| Crystal | Space group | Case | Functional | Remark | EA [eV] | expt. |
|---|---|---|---|---|---|---|
| (010)-oriented Cd5SeTe4 surface | No. 160 | 9.3-Å-thick slab | PBE | - | 4.05 | - |
| (11-20)-oriented Mg3SSe2 surface | No. 156 | 8.3-Å-thick slab | PBE0@PBE | - | 2.71 | - |
| potassium gold sulfide KAuS | No. 63 | (100)-oriented surface, 15.7-Å-thick slab | HSE06@PBE | - | 2.08 | - |
| (11-20)-oriented In2AlP2As surface | No. 156 | 8.3-Å-thick slab | PBEsol | - | 4.00 | - |
| Y2GeI2 | No. 166 | sheet, 3-layer slab | LDA | - | 4.67 | - |
| r-BN | R3m | sheet, 2 layers | vdW-DF-cx | doubtful | 1.57 | BN (cubic, F-43m): electron affinity -0.3 eV |
| 4H-cadmium diiodide | - | sheet, 2-layer slab | r²SCAN+rVV10 | - | 3.86 | - |
| wurtzite InSb | P63mc | (10-10) surface, 16.2 Å film | WC | - | 4.18 | InSb (F-43m): electron affinity 4.59 eV (300 K) |
| InGaMgO4 | R3m | (11-20) surface, 6.7 Å film | r²SCAN | - | 3.98 | - |
| (11-20)-oriented Li2TaSbO6 surface | No. 148 | 7.8-Å-thick slab | HSE06@PBE | - | 4.69 | - |
| WMoO6 | Pmc21 | sheet, 1 layer | LAK | doubtful | 7.56 | - |
| (11-20)-oriented SrMgSeTe surface | No. 160 | 8.7-Å-thick slab | PBE | - | 2.75 | - |
| lead tin selenide PbSnSe2 | No. 129 | (100)-oriented surface, 8.7-Å-thick slab | SCAN | - | 3.63 | - |
| GeSb2Se4 | No. 160 | sheet, layer number N = 1 | revPBE | doubtful | 4.77 | - |
| Si3H | - | sheet, chlorine replacing the outermost hydrogen | PBEsol | - | 4.82 | - |
| gallium aluminum antimonide Ga2Al3Sb5 | No. 5 | (100)-oriented surface, 14.5-Å-thick slab | PBE | - | 4.12 | - |